{"formula": "α-cristobalite SiO2(101) surface with 4.9 single silanol groups/nm²", "case": "reaction O-SiH2(SiH3)* + NH3 → O-SiH2(NH2)* + SiH4 (co-reactant's ligand exchange; following O-H* + Si3H8 → O-SiH2(SiH3)* + SiH4; the grafted Si is bonded to one O of the surface), 1.63 nm² supercell", "xc": "HSE06-D3(BJ)//r2SCAN+rVV10 with a ωB97M-V cluster correction", "remark": "not checked against measurements", "adsorption energy E_ads of the reactant (negative = exothermic) [eV]": -0.75, "net energy change from isolated reactants to isolated products [eV]": -0.69, "E(adsorbed products before desorption) − E(separated reactants) [eV]": -0.96, "energy required to desorb the gaseous product [eV]": 0.28}